First-principles data

* amorphous SiO2, one He atom, at one cell's bottleneck, in a ring of 9 Si and 9 O atoms, centred 2.63 Å from the nearest atom of the undisturbed glass, closest contact He to O 2.66 Å: r2SCAN+rVV10 (remark: not checked against measurements; a learned potential made the glass) E_a for permeation (highest transition state on the easiest route through the glass vs. the free gas) 0.01 eV, percolation barrier for diffusion through the glass, measured from the deepest site 0.05 eV, ΔE_ZPE for the barrier to permeation 0.02 eV
* the reaction MoH(Cp)* → MoH* + (Cp)* on Mo(111): rev-vdW-DF2 (remark: this method missed its lab check) E_a from the adsorbed reactant 0.99 eV
* atomic phosphorus adsorbed on the Al–Co-terminated (110) surface of CoAl, 1.5 × 10¹⁴ P atoms/cm², lowest-energy position: RPBE on rescaled rev-vdW-DF2 geometries (remark: the same calculation in rev-vdW-DF2 missed its lab check on pure metals) E_ads(P) vs. PH3(g) − 3/2 H2(g) (exothermic if < 0) -1.14 eV
* MoSi2 [I4/mmm], silicon-site tin: r²SCAN (remark: not checked against measurements) E_f − E_f,min for Sn sites, Mo-rich limit bounded by zero native defect formation energy 0.00 eV, E_f − E_f,min for Sn sites, Si-rich limit bounded by zero native defect formation energy 0.90 eV, relative formation energy of Sn (most stable site = 0) at chemical potentials midway between the two limits 0.00 eV